First-principles data

Within DFT-r2SCAN, the Zr vacancy paired with an interstitial H atom in zircon (ZrSiO$_4$) (C1 geometry, q = -1) is found to have a hydrogen–oxygen bond distance in the defect center of 0.977 Å, a H···A distance (A = nearest acceptor faced by the defect H, here O) of 2.08 Å, a d(O–O) at the defect of 1.486 Å and a net spin magnetic moment of 0 Bohr magnetons. A vacancy of Al next to interstitial H in θ-Al2O3 (space group C2/m) (charge -2, Cs symmetry) was studied in DFT-r2SCAN, where its defect bond length d_H-O from a single-k-point calculation in the 100-site supercell equals 0.963 Å, its d(H···O) to the closest acceptor faced by the defect H (100-site supercell, 1 k-point) equals 2.194 Å and its net spin magnetic moment equals 0 Bohr magnetons. The La vacancy paired with an interstitial H atom in rhombohedral LaAlO$_3$ (space group #167) (C2 geometry, q = -2) was studied in DFT-r2SCAN, where its hydrogen–oxygen bond distance in the defect center equals 0.970 Å and its net spin magnetic moment equals 0 Bohr magnetons. Within RPBE at r²SCAN's lattice, an Y atom occupying a Ge lattice site paired with an interstitial H atom in hexagonal GeO$_2$ (C1 geometry, q = 0) is found to have a defect bond length d_H-O from a single-k-point calculation in the 72-site supercell of 0.993 Å and a d(H···O) to the closest acceptor faced by the defect H (72-site supercell, 1 k-point) of 1.92 Å. Within PBEsol at r²SCAN's lattice, a Zr atom occupying a La lattice site paired with an interstitial H atom in hexagonal La$_2$O$_3$ (space group #164) (C1 geometry, q = +2) (remark: the structure may be metastable in r2SCAN; further local modes may be missing) is found to have a hydrogen–oxygen bond distance in the defect center of 1.014 Å and a H···A distance (A = nearest acceptor faced by the defect H, here O) of 1.614 Å. La on Hf's site next to interstitial H in HfSiO4 (space group I41/amd) (charge 0, C1 symmetry) was studied in PBEsol at r²SCAN's lattice, where its defect bond length d_H-O from a single-k-point calculation in the 96-site supercell equals 1.028 Å and its d(H···O) to the closest acceptor faced by the defect H (96-site supercell, 1 k-point) equals 1.69 Å.